Computed values

* Ca3HfN6Sn2 in C2/m: MS0 electron effective mass 0.24 electron masses
* Mn4Ni3Pd in I4/mmm: GGA-PBEsol energy of mixing from MnPd and MnNi in the P4/mmm structure 44.66 meV/atom
* Sn2Te3 in R-3m, H_i (q = 0), 35-atom cell, Sn-rich: HSE (remark: doubtful: it includes the strain energy of another functional's geometry) formation energy 0.77 eV
* zinc metasilicate in R3m, (11-20) surface, 9.4 Å film: GGA-PBEsol ionization energy 6.72 eV